Crystal & Symmetry & System & Theory & Average nearest-neighbor distance [Å] & Vertical distance between the top and bottom atoms [Å] & Lattice parameter along the a axis [Å] & Cell parameter along the b axis [Å] \\
\hline
HfSbS4 & C2/m & sheet, 1 layer & r²SCAN+D3(BJ) & 2.562 & 2.933 & 3.651 & 6.493 \\